- α-cristobalite SiO2(101) with 4.9 single silanols per nm², O atom (in C6H13O3V; bonded to V) of the adsorbed product of the step O-VO(OiPr)2* + H → O-VO(OiPr)(OCMe2)* + H2 (earlier: VO(OiPr)3 binds at O-H and loses OiPr as iPrOH), coverage 0.61 per nm²: HSE06 ΔSCF on r2SCAN+rVV10 geometries (remark: its lab check passed, but had no case like this; the product may have lower forms) O 1s binding energy (referenced to the vacuum level of the adsorbate-free surface, calibrated to one measured line) 535.75 eV, binding energy offset of the oxygen 1s photoemission peak from the substrate's own peak -2.20 eV